Simulation summary

CdAl4As4Se (R3m), temperature: 300, grain: 1
functional: HSE06 hybrid DFT
lattice thermal conductivity along the most conductive direction at room temperature from the Boltzmann transport equation with HSE06: 21.88 W/(m·K)
mean phonon thermal conductivity κph at room temperature for isotopically pure material (Boltzmann transport, HSE06): 16.67 W/(m·K)
Γ_4ph/Γ_total of heat-carrying modes (300 K, BTE, HSE06): 14.5 %
mean free path above which phonons carry half of the heat at room temperature (Boltzmann transport, HSE06): 80.0 nm
300 K lattice thermal conductivity (LTC) along a from the Peierls–Boltzmann equation using HSE06: 21.88 W/(m·K)
HSE06-BTE κl ∥ b at room temperature: 21.88 W/(m·K)

SrSn3O2F10 (No. 12)
functional: r²SCAN with independent particles and HSE06's gap, where absorption reaches 1 per μm
remark: 0.60 eV above the gap
photon energy at α = 1 × 10⁴ cm⁻¹: 6.02 eV

calcite-type GaBO3 (R-3c)
functional: r2SCAN meta-GGA
lattice thermal conductivity along the most conductive direction at room temperature (BTE, r2SCAN): 17.49 W/(m·K)

Pr2SbO2 (I4/mmm)
functional: DFT (PBEsol)
remark: 4f moments left out
net magnetic moment μ: 0.00 μ_B/atom

Cu2SiSe3(01-13) (No. 144)
functional: r²SCAN+D4
remark: may be polar
surface energy σ: 0.55 J m⁻²

PrGeO (No. 166)
functional: HSE06 hybrid DFT
remark: 4f levels left out
calculated smallest direct gap: 1.39 eV

MnSc4Se7 (No. 8)
functional: r2SCAN meta-GGA
calculated density: 4.95 g/cc
signed distance to the hull of all other phases (positive above): 89 meV atom⁻¹
cohesive energy (E_coh): 4.80 eV per atom

Sc6In2N (No. 225)
functional: r2SCAN meta-GGA
remark: the magnetic order is undecided
net magnetic moment μ: 0.24 μ_B/atom

Y2ZrN3 (No. 164)
functional: G0W0@r²SCAN
inelastic lifetime τ of 2 eV electrons in the G0W0 approximation: 5.7 fs
single-shot GW inelastic MFP of excited electrons at 2 eV: 4.1 nm
single-shot GW inelastic MFP of excited electrons at 5 eV: 1.2 nm
quasihole lifetime at 2 eV from one-shot GW: 30.2 fs
hole λ_inel (2 eV, G₀W₀): 10.3 nm

CaLaCrTiO6 (No. 8)
functional: r²SCAN, with HSE06's ε∞
εs: 31.5

BaO3 (No. 41)
functional: an optimally tuned hybrid with spin-orbit coupling
calculated bandgap: 6.67 eV

NaZr3N4 (No. 166)
functional: r2SCAN meta-GGA
bulk modulus: 157 GPa

Pr2Pt2In(2 1 1) (No. 127)
functional: DFT (PBEsol)
workfunction: 3.42 eV

Sn3W(PO4)6 (No. 146)
functional: G0W0@r²SCAN
calculated direct–fundamental quasiparticle gap difference (G₀W₀, electron–hole interaction neglected): 0.04 eV

Nd2Cu2Cd (No. 65)
functional: r²SCAN, for the best-conducting or the mean polarisation
remark: above a zero of ε1 at 4.16 eV that is too damped to count
energy of the first plasmon for the polarisation of highest conductivity or averaged over polarisations: 12.17 eV

D019 WIr3
functional: r2SCAN meta-GGA
photon-energy span of the hyperbolic band: 0.00 eV
chroma C*: 3
color coordinate L*: 80.1
CIE a*: -2
b* value: -2
lowest plasma energy Ep over electric-field directions: 4.82 eV